Calculations on a neutral H vacancy (site 3 of 5) in C6NH6Br3 (P21/m) (32-atom cell, from the pure elements) with rev-vdW-DF2 yield an E_f of 2.79 eV.